First-principles data

Task: estimate the ωB97X-D3(BJ) result for the gas-phase metathesis reaction Sn(N(CH$_3$)$_2$)4 + Si$_2$H$_6$ ⟶ SnH(N(CH$_3$)$_2$)3 + CH$_3$N(CH$_3$)SiH$_2$SiH$_3$.
Answer: reaction entropy change ΔS at 298 K and a pressure of 1 bar 41.7 J/(mol K) and ΔZPE_rxn 0.7 kJ mol⁻¹